First-principles data

| formula | space group | functional | formation enthalpy [eV/atom] |
|---|---|---|---|
| FeTaO4 | C2/m | r2SCAN+U | -2.58 |
| MgZnP₄ | Pc | r2SCANh | -0.40 |